{"formula": "Hf3Zr2SSe9", "sg": "P3m1", "case": "Sb substituting for Se (site 1 of 9), 1 in 36", "xc": "r2SCAN+D3(BJ)", "length of lattice vector a [Å]": 3.752, "lattice parameter c [Å]": 30.99, "mean distance between the dopant and its 3 nearest neighbours [Å]": 2.937, "ΔV_atom/V_atom [%]": 0.418}
{"formula": "ordered W0.5Mo0.5SSe", "case": "N_S (next to 2 Mo and 1 W) in a sheet, 1 in 12", "xc": "r2SCAN meta-GGA", "length of lattice vector a [Å]": 3.240, "b [Å]": 5.615, "separation of the outermost nuclei along the surface normal [Å]": 3.433, "mean distance between the dopant and its 3 nearest neighbours [Å]": 2.001, "change in the in-plane area per atom [%]": -0.533}